{"compound": "CdNiPt2O6", "space_group": "Cmmm", "method": "r2SCAN+U", "ΔH_f [eV/atom]": -0.96}